Simulation summary

formula & symmetry & system & functional & remark & result \\
\hline
GaBAs$_2$ & P$\bar{4}$m2 & -3.6% uniaxial strain along [110] & LDA & - & energy relative to the unstrained cell 8.806 meV/atom; uniaxial stress, positive in tension -4.158 GPa \\
galena (PbS) & Fm-3m & -1.5% biaxial strain in the (001) plane & PET-OMAD-S (machine-learned potential) & - & energy relative to the unstrained cell 5.579 meV/atom; mean in-plane stress, positive in tension -2.404 GPa \\
antifluorite Na$_2$Te & - & +0.8% uniaxial strain along [110] & GGA-PBE & - & energy relative to the unstrained cell 0.445 meV/atom; uniaxial stress, positive in tension 0.244 GPa \\
rocksalt CaS & Fm$\bar{3}$m & -0.8% biaxial strain in the (111) plane & GGA-PBEsol & - & energy relative to the unstrained cell 1.081 meV/atom; mean in-plane stress, positive in tension -0.965 GPa \\
GaAl$_2$N$_3$ & P3m1 & -2% biaxial strain in the (0001) plane & rSCAN & - & energy relative to the unstrained cell 14.22 meV/atom; mean in-plane stress, positive in tension -10.86 GPa \\
hcp Y & P63/mmc & +1.5% biaxial strain in the (11-20) plane, other dimensions held & MEAM (force field) & - & energy relative to the unstrained cell 4.708 meV/atom; mean in-plane stress, positive in tension 1.471 GPa \\
C & Fd$\bar{3}$m & +0.8% uniaxial strain along [001] & RPBE & - & energy relative to the unstrained cell 1.083 meV/atom; uniaxial stress, positive in tension 7.977 GPa \\
body-centered tetragonal In & - & +0.5% biaxial strain in the (001) plane & PET-OMAD-S (machine-learned potential) & doubtful & energy relative to the unstrained cell 0.022 meV/atom; mean in-plane stress, positive in tension 0.021 GPa \\
ZnO & F$\bar{4}$3m & +2.25% biaxial strain in the (001) plane & optB88-vdW & - & energy relative to the unstrained cell 2.937 meV/atom; mean in-plane stress, positive in tension 1.823 GPa \\
zincblende ZnS & - & +3% uniaxial strain along [001], other dimensions held & Stillinger-Weber (force field) & - & energy relative to the unstrained cell 5.185 meV/atom; uniaxial stress, positive in tension 2.733 GPa \\
CaAlSiH & P3m1 & -3% biaxial strain in the (0001) plane & PET-OMAD-S (machine-learned potential) & - & energy relative to the unstrained cell 16.51 meV/atom; mean in-plane stress, positive in tension -5.358 GPa \\
half-Heusler HfPtGe & F-43m & +2% biaxial strain in the (110) plane & MACE-MPA-0 (machine-learned potential) & - & energy relative to the unstrained cell 11.28 meV/atom; mean in-plane stress, positive in tension 4.460 GPa \\
B1 LaP & - & +0.75% uniaxial strain along [001] & MACE-MPA-0 (machine-learned potential) & - & energy relative to the unstrained cell 0.667 meV/atom; uniaxial stress, positive in tension 1.016 GPa \\
fluorite-type AuIn$_2$ & - & -3% biaxial strain in the (001) plane & PBEsol+D3(BJ) & doubtful & energy relative to the unstrained cell 12.06 meV/atom \\
hexagonal close-packed Ti & - & +1.6% biaxial strain in the (0001) plane, other dimensions held & GFN1-xTB (tight binding) & - & energy relative to the unstrained cell 11.48 meV/atom; mean in-plane stress, positive in tension 5.465 GPa \\
Ge3Si & P3m1 & -4.5% biaxial strain in the (0001) plane, other dimensions held & PBE+D3(BJ) & - & energy relative to the unstrained cell 59.68 meV/atom; mean in-plane stress, positive in tension -10.61 GPa \\